DFT results

Mg3Pt4Al7 (space group C2/m, monoclinic); DFT-r2SCAN; intraband plasma frequency: 4.71 eV; Fermi velocity vF (rms): 6.67 ×10⁵ m/s; ρ·λ: 16.0 ×10⁻¹⁶ Ω m²; plasma frequency along the direction where it is lowest: 3.70 eV; largest principal plasma frequency: 5.90 eV; product of resistivity and electron mean free path along the most favourable axis: 11.0 ×10⁻¹⁶ Ω m²